Computed values

We ran DFT-r2SCAN on Hf3ZrAl8 (P3m1) and found that its mean interband ε2 from 800 to 2500 nm is 42. When Rb$_{6}$ZnS$_{4}$ (P6$_{3}$mc, no. 186) is calculated with r2SCAN+rVV10, the field gradient Vzz (Zn) is 0.135 ×10²¹ V/m², the field gradient's asymmetry (Zn) is 0.00, the quadrupole coupling size (Zn) is 0.398 MHz and the highest NQR line (Zn) is 0.119 MHz.